{"compound": "monoclinic OsHBr2Cl4", "space_group": "C2/m", "system": "-3% (100) biaxial strain", "method": "LDA", "net spin moment [Bohr magnetons per atom]": 0.37}
{"compound": "rhombohedral CrCoF6", "space_group": "R-3", "method": "LDA", "net spin moment [Bohr magnetons per atom]": 0.12}
{"compound": "AlB2-type chromium diboride", "space_group": "P6/mmm", "system": "+2% (0001) biaxial strain", "method": "LDA", "net spin moment [Bohr magnetons per atom]": 0.04}
{"compound": "trigonal SrCa2CuSi2O8", "space_group": "P-3m1", "method": "r²SCAN", "net spin moment [Bohr magnetons per atom]": 0.07}
{"compound": "trigonal Co5Ni2Si2Ge2", "space_group": "P3m1", "system": "+1% axial strain in the [11-20] direction", "method": "GGA-PBEsol", "net spin moment [Bohr magnetons per atom]": 0.04}
{"compound": "Cu3Au-type PtNi3", "system": "moments aligned ferromagnetically", "method": "LDA", "net spin moment [Bohr magnetons per atom]": 0.51, "experimental value": "PtNi3 (Cu3Au type (L1_2), ordered, Pm-3m): saturation moment per atom = 0.38 μB (annealed, ordered; extrapolated to 0 K)"}
{"compound": "tetragonal Hf2VAl", "space_group": "P4/mmm", "system": "in the unit cell of Hf2VIn", "method": "LDA", "net spin moment [Bohr magnetons per atom]": 0.14}
{"compound": "tetragonal mercury chromite", "space_group": "I41/amd", "system": "-2% (100) biaxial strain", "method": "HSE", "net spin moment [Bohr magnetons per atom]": 0.00}
{"compound": "trigonal Ca2MnI6", "space_group": "P-31m", "system": "under an applied pressure of 1 GPa", "method": "r²SCAN", "net spin moment [Bohr magnetons per atom]": 0.56}
{"compound": "cubic TiRhCoTl", "space_group": "F-43m", "method": "r²SCAN", "net spin moment [Bohr magnetons per atom]": 0.28}
{"compound": "orthorhombic Sc4TiSe3", "space_group": "Cmmm", "method": "GGA-PBEsol", "remark": "not the ground state", "net spin moment [Bohr magnetons per atom]": 0.37}
{"compound": "CrAsS4", "space_group": "C2/m", "system": "started as C2/m (form 1)", "method": "PBEsol+SOC", "net spin moment [Bohr magnetons per atom]": 0.50}
{"compound": "Mn6GaGe", "space_group": "P4/mmm", "method": "r2SCAN+rVV10", "net spin moment [Bohr magnetons per atom]": 0.42}
{"compound": "trigonal V2MoO6", "space_group": "P-31m", "method": "LDA", "net spin moment [Bohr magnetons per atom]": 0.37}
{"compound": "tetragonal CoPd2Zn", "space_group": "P4mm", "method": "MVS", "net spin moment [Bohr magnetons per atom]": 0.49}
{"compound": "CrCu5P", "space_group": "P4/mmm", "method": "r²SCAN", "remark": "not the ground state", "net spin moment [Bohr magnetons per atom]": 0.62}